Calculated properties

H-covered Si(110) surface, apart from the reacting sites, reaction SiH2Cl2(g) → SiH2Cl* + Cl* (dissociative adsorption) at two top atoms that face each other across a trough (bare Si and bare Si), in-plane supercell area 1.25 nm² by transition-state theory on HSE06-D3(BJ)//r2SCAN+rVV10 (remark: r2SCAN+rVV10 missed its lab check on barriers; a lower path may exist) → log10 r (r in s⁻¹ per free site), from the gas phase at 1 Torr and 400 °C 1.6, log10 r (r in s⁻¹ per free site), from the gas phase at 1 Torr and 600 °C 1.7, log10 r (r in s⁻¹ per free site), from the gas phase at 1 Torr and 800 °C 1.8, log10 r (r in s⁻¹ per free site), from the gas phase at 1 Torr and 1000 °C 1.8, log10 k (s⁻¹) for barrier crossing from the adsorbed state, 400 °C 9.1, log10 k (s⁻¹) for barrier crossing from the adsorbed state, 600 °C 9.7
amorphous In-Ga oxide (In:Ga = 1:5), O atom (bonded to 3 Ga; 3.62 Å from the defect) at interstitial H (charge -1; as a hydroxyl; nearest metals Ga at 2.4 Å, Ga at 2.5 Å, In at 2.6 Å, Ga at 3.0 Å and Ga at 3.1 Å) by r²SCAN (remark: not checked against measurements; a learned potential made the glass; metals trap two of the electrons, and in HSE06 such forms are almost never as stable as charge +1; without the cell's charged background, about 0.2 eV higher per unit of positive charge; with the core hole its sign may differ) → initial-state O 1s core-level binding energy shift relative to the O average in the defect-free film -0.55 eV, initial-state contribution to the O 1s binding energy shift, referenced to the same atom with no defect present -0.38 eV
amorphous ternary oxide containing indium and zinc in a mole ratio of 2 to 1, O atom (bonded to 2 In and 2 Zn; to 2 In and 3 Zn without the defect; 3.76 Å from the defect) at interstitial H (charge -1; as H on metal; nearest metals In at 1.8 Å, In at 2.0 Å, Zn at 2.9 Å, Zn at 3.1 Å and In at 3.4 Å) by LAK on r2SCAN geometries (remark: such values missed their lab check; a learned potential made the glass; usually not the lowest form at this charge) → ¹⁷O C_Q 1.47 MHz
F⁻-assisted Si–Ge bond oxidation by H2O2 in water for the Si(OH)3-GeH3 cluster model of SiGe, +3 explicit H2O, [preassociated etchant] = 1 M, stepwise oxidation by ωB97M-V/SMD//B3LYP-D4 (remark: this method missed its lab check) → electronic energy of the product complex relative to the isolated reactants -532.4 kJ/mol
one H₂O added to a-In-Ga-O (In:Ga = 3:1), either as a molecule or as 2 OH, at a site beside a void where it rests at charge 0 as two hydroxyls, with O bonded to In at 2.06 Å, In at 2.16 Å, and O bonded to In at 2.17 Å, In at 2.21 Å, Fermi level at the conduction band minimum, against water vapour by HISS (remark: a learned potential made the glass; not checked against measurements, and a related check on crystals missed; without dispersion; one site in one model; includes a lasting rearrangement of the glass) → E_f (q = 0) -1.16 eV
cubic Rh (Fm-3m), solute Si on the (111) surface, vicinal (332) face without reconstruction, 12.3 Å terraces separated by close-packed B ledges (triangular microfacets), one Si solute per 8.0 Å of ledge, incorporated in place of an edge Rh atom by GGA-PBEsol → vertical distance above the unrelaxed step edge -0.25 Å, lateral distance from the unrelaxed step edge (positive towards the lower terrace) -0.23 Å, closest Si-Rh contact 2.40 Å
single aluminum adatom on a bare InAs(110) surface by r2SCAN+rVV10 (remark: a lower site may have been missed) → closest As separation at the diffusion saddle point (lowest-barrier hop) 2.62 Å, height above the topmost atom of the clean surface at the saddle point of the lowest-barrier hop 1.15 Å, net atomic charge from Bader analysis at the saddle of the easiest hop 0.61 e, adatom local spin magnetic moment, magnitude, by Hirshfeld analysis at the saddle of the minimum-barrier hop 0.46 μ_B
adsorbed CH3CH splitting into adsorbed CH3 and CH on the C54-TiSi2(131) slab (Si/Ti-terminated, axes a < b < c) by RPBE//rev-vdW-DF2 → E_a from the adsorbed reactant 1.28 eV
rhombohedral LaAlO3 (R-3c), vacancy of O, net spin 1 μB at charge +1 and 0 μB at charge 0 by DD-r2SCAN → configuration-coordinate difference ΔQ between the q = +1 and q = 0 equilibrium geometries 1.97 amu^½ Å, largest atomic displacement between the +1 and 0 charge states 0.09 Å
normal Si-O bond close to the Si(001)/Si4O5N2 interface, 1.4 Å into the amorphous Si4O5N2 from interface 1, total charge 0, reaction: among the atoms of Si-O + H2, a step that breaks H-H and forms Si-H and O-H by r2SCAN+rVV10 (remark: one path at one site in one model; a more direct path may be much lower; the products have a lower arrangement; not checked against measurements) → activation energy for the reverse reaction, E_a,r 1.15 eV
V_As near the Al0.25Ga0.75As/GaAs(001) interface, with the Al0.25Ga0.75As pseudomorphic, 0.7-Å depth into GaAs relative to interface 1, bonded to 4 Ga atoms by HSE06 (remark: one site in one model; one charge is only metastable; this method missed its lab check) → +3/+1 CTL relative to the GaAs VBM -0.08 eV, E_CBM(GaAs) − ε(+3/+1) 1.33 eV, +3/+1 CTL relative to the Al0.25Ga0.75As VBM 0.06 eV, E_CBM(Al0.25Ga0.75As) − ε(+3/+1) 1.51 eV, +2/+1 CTL relative to the GaAs VBM -0.24 eV, E_CBM(GaAs) − ε(+2/+1) 1.49 eV
isolated TiO2(101) slab of 6 cation layers cleaved from bulk anatase (I41/amd), 2×1 supercell, non-passivated, 1 Ba_Ti and 1 V_O in each 39 Å² cell, dopants placed in the outermost cation layer by PBEsol on r2SCAN+rVV10 geometries (remark: not checked against measurements) → solution energy (taking up rock-salt BaO and giving off rutile TiO2) -0.555 eV per Ba, change in vacuum-level discontinuity on dopant incorporation (surface near the dopants minus remote surface) -2.42 eV